Calculated properties

substitutional N at the O site in a-InGaZnO with In:Ga:Zn = 1:1:2, at an O site originally bonded to Ga at 1.83 Å, Zn at 1.95 Å, Zn at 1.97 Å, Zn at 2.05 Å, Fermi level at the conduction band minimum, against ½N2 and ½O2 by HSE06 (remark: a learned potential made the glass; not checked against measurements, and a related check on crystals missed; one site in one model) => ΔEf (charge +1) 6.54 eV, ΔEf (charge -1) 3.72 eV
SiO2/Si(001) (model 3), Si atom (bonded to 1 N at 1.82 Å and 3 Si at 2.37 to 2.42 Å; bonded to the added N; 2.0 Å into the Si from the interface) at a Si dangling bond (backed by three Si, a centre of the Pb family) with N in place of the Si (charge 0; 1.1 Å into the Si from the interface) in a stack by PBEsol ΔSCF on HSE06 geometries (remark: atoms' shifts narrowly missed their lab check; one small model of the interface; the frozen core made Si's shifts 12% too large in test molecules) => Si 2p chemical shift relative to the same atom in the absence of the defect 0.87 eV, initial-state contribution to the Si 2p core-level shift relative to the same atom without the defect 0.82 eV, Si 2p ΔBE, final-state part (with defect minus without, same atom) 0.05 eV